r2SCAN+rVV10 run on silicon (001) (clean, 2x1 reconstruction), gain peak (mostly the Si-H stretch of SiH bonded to three Si) in the infrared difference spectrum (after less before, reacting groups only, field normal to the surface, 20 cm-1 line width) of the step Si2H6(g) → Si2H5* + H* (at neighbouring atoms of two dimers in one row (bare Si and bare Ge)), cell area 2.4 nm² (remark: the product may have lower forms) finished: ω_harm = 2148 1/cm
rev-vdW-DF2 run on amorphous SiO₂ with a surface OH density of 4.1 nm⁻², band of the Si-O stretch of OH bonded to Si (mixed with the Si-O stretch of O bonded to Hf and Si; motion of the slab's own bonds; 2 modes per cell) at the reacting site after the step O-H* + O-Hf(C5H5)(NMe2)2* → (O)2Hf(C5H5)(NMe2)* + HNMe2 (earlier: HfCp(NMe2)3 binds at O-H and loses NMe2 as HNMe2), cell area 1.5 nm² (remark: such values missed their lab check in r2SCAN+rVV10; one small patch, and a learned potential made the glass; the product may have lower forms) finished: intensity-weighted mean harmonic frequency = 943 1/cm
DFT (PBEsol) run on β-Si3N4(0001) with 6.0 NH2 and 6.0 NH per nm², band of the scissor of NH2 bonded to two Si (one mode per cell) at the reacting site after the step N-H* + MoCl5 → N-MoCl4* + HCl, 1.5 nm² cell (remark: such values missed their lab check in r2SCAN+rVV10; the product may have lower forms) finished: ω_harm = 1534 1/cm
rev-vdW-DF2 run on hydroxylated monoclinic HfO2(-111), with 2.3 terminal OH and 2.3 bridging OH per nm², band of the O-H stretch of hydrogen-bonded OH bonded to two Hf and Mo (one mode per cell) at the reacting site after the step Mo(CO)6 → Mo(CO)5* + CO, 1.3 nm² cell (remark: such values missed their lab check in r2SCAN+rVV10; the product may have lower forms) finished: ω_harm = 2534 1/cm